We ran PBE+U on LiFeBO3 (space group Cc) and found that its largest spin moment on one atom is 3.740 μB.
When TlVF4 (space group C2/c) is calculated with r²SCAN, the largest spin moment on one atom is 1.870 μB.
When GdO₄Ta (space group P2/c) is calculated with SCAN, the largest spin moment on one atom is 6.830 μB.
We ran r²SCAN on Ni₂O₈P₂Zn (space group Fddd) and found that its largest spin moment on one atom is 1.690 μB.
When F₂Ni₂O₃Rb₂ (space group C2/m) is calculated with r²SCAN, the largest spin moment on one atom is 1.810 μB.
When SmSbTe (space group P4/nmm) (+0.75% shear strain between [110] and [001]) is calculated with HSE06 (remark: doubtful: the run may have ended in a false, metastable or unconverged electronic or spin state), the largest spin moment on one atom is 5.036 μB.
We ran LDA on AsCdClMn (space group P3m1) (lattice fixed to that of CdZnAsCl) and found that its largest spin moment on one atom is 4.733 μB.
When SrNi2PbO6 (space group Amm2) is calculated with r²SCAN, the largest spin moment on one atom is 0.960 μB.
When Ni₄O₈SiTi (space group F4̄3m) (uniaxially strained by +0.8% along [001]) is calculated with PBEsol, the largest spin moment on one atom is 1.514 μB, the energy relative to the unstrained cell is 0.373 meV/atom and the uniaxial stress, positive in tension is 1.593 GPa.
We ran PBE+U on Ag6TiMn2F18 (space group P-3m1) and found that its largest spin moment on one atom is 3.280 μB.
We ran r²SCAN on AsGe₂S₅V (space group P3m1) (lattice fixed to that of Ge₂VSbS₅) and found that its largest spin moment on one atom is 1.938 μB.
When Fe₃MnNb₂Si₃ (space group Ima2) is calculated with PBE, the largest spin moment on one atom is 2.760 μB.
We ran optB86b-vdW+U on Ga₂MnO₄ (space group Fd3̄m) and found that its largest spin moment on one atom is 4.567 μB. In experiments on Ga2MnO4 (Fd-3m), the ordered moment is 3.6 μB (spinel, for Mn, Mn2+ on tetrahedral A sites, neutron diffraction).
When O₈SrV₃ (space group P2₁/m) is calculated with PBE+U, the largest spin moment on one atom is 1.010 μB.
When cubic perovskite BaO₃Ru (space group Pm3̄m) (pressure: 8 GPa) is calculated with HSEsol, the largest spin moment on one atom is 1.080 μB.
When Sr3Cr2Ge4O14 (space group P1) is calculated with r²SCAN, the largest spin moment on one atom is 2.750 μB.
We ran PBE on Lu₂MnS₄ (space group Fd3̄m) (uniaxially strained by +1.5% along [110]) and found that its largest spin moment on one atom is 4.674 μB.
When BHf₉Mn₄ (space group P6₃/mmc) is calculated with PBE, the largest spin moment on one atom is 0.930 μB.
When F₂Li₂NiO (space group P4/nmm) is calculated with PBE+U, the largest spin moment on one atom is 1.750 μB.
When CdMn₉O₁₆Zn₂ (space group C2) is calculated with PBE+U, the largest spin moment on one atom is 4.550 μB.
We ran r²SCAN on HfNi₂O₆Ti (space group R3) (biaxially strained by +1.6% in the (0001) plane) and found that its largest spin moment on one atom is 1.667 μB.
When NaCrO2 (space group C2/m) (+3.38% shear strain between [010] and [001]) is calculated with r²SCAN, the largest spin moment on one atom is 2.827 μB, the energy relative to the unstrained cell is 2.514 meV/atom and the shear stress is 2.348 GPa.
When Au₃Be₇Eu (space group R3̄c) is calculated with PBE+U, the largest spin moment on one atom is 6.700 μB.
When AlBiFe₂O₆ (space group R3) ([11̄00]–[0001] shear strain: +2.4%) is calculated with LDA, the largest spin moment on one atom is 3.881 μB.